Calculated properties

Calculations on the isolated neutral Be–Na diatomic system (energies in the center-of-mass system, collision at zero impact parameter, lowest state found) with scalar-relativistic MP2 (remark: not checked against measurements) yield a r_min at 1 eV of 2.063 angstrom, a r_min at 3 eV of 1.674 angstrom, a r_min at 10 eV of 1.157 angstrom, a r_min at 30 eV of 0.831 angstrom, a r_min at 100 eV of 0.584 angstrom and a r_min at 300 eV of 0.3891 angstrom. Calculations on the isolated neutral Pd–Ag diatomic system (energies in the center-of-mass system, collision at zero impact parameter, lowest state found) with scalar-relativistic ωB97M-V (remark: not checked against measurements) yield a r_min at 1 eV of 2.066 angstrom, a r_min at 3 eV of 1.930 angstrom, a r_min at 10 eV of 1.711 angstrom, a r_min at 30 eV of 1.473 angstrom, a r_min at 100 eV of 1.194 angstrom and a r_min at 300 eV of 0.939 angstrom. With scalar-relativistic LDA, we obtain for the isolated neutral Pd–Bi diatomic system (energies in the center-of-mass system, collision at zero impact parameter, lowest state found) (remark: not checked against measurements) a r_min at 300 eV of 1.015 angstrom, a r_min at 1000 eV of 0.761 angstrom and a r_min at 3000 eV of 0.559 angstrom. With scalar-relativistic r2SCAN, we obtain for an isolated pair of neutral Sr and Y atoms (lowest electronic state found, head-on collision, by centre-of-mass energy) (remark: not checked against measurements) a r_min at 1 eV of 2.434 angstrom, a r_min at 3 eV of 2.149 angstrom, a r_min at 10 eV of 1.811 angstrom, a r_min at 30 eV of 1.513 angstrom, a r_min at 100 eV of 1.188 angstrom and a r_min at 300 eV of 0.907 angstrom. Calculations on the isolated neutral Ne–Pt diatomic system (energies in the center-of-mass system, collision at zero impact parameter, lowest state found) with scalar-relativistic MP2 (remark: not checked against measurements) yield a r_min at 300 eV of 0.740 angstrom, a r_min at 1000 eV of 0.524 angstrom and a r_min at 3000 eV of 0.3583 angstrom. Calculations on an isolated pair of neutral Y and Mo atoms (lowest electronic state found, head-on collision, by centre-of-mass energy) with scalar-relativistic LDA (remark: not checked against measurements) yield a r_min at 1000 eV of 0.655 angstrom and a r_min at 3000 eV of 0.4674 angstrom. With scalar-relativistic Hartree-Fock, we obtain for the isolated neutral Ar–Au diatomic system (energies in the center-of-mass system, collision at zero impact parameter, lowest state found) (remark: not checked against measurements) a r_min at 1 eV of 2.405 angstrom, a r_min at 3 eV of 2.021 angstrom, a r_min at 10 eV of 1.682 angstrom, a r_min at 30 eV of 1.401 angstrom, a r_min at 100 eV of 1.102 angstrom and a r_min at 300 eV of 0.857 angstrom. With scalar-relativistic LDA, we obtain for the isolated neutral Ca–Ta diatomic system (energies in the center-of-mass system, collision at zero impact parameter, lowest state found) (remark: not checked against measurements) a r_min at 300 eV of 0.836 angstrom, a r_min at 1000 eV of 0.607 angstrom and a r_min at 3000 eV of 0.4326 angstrom.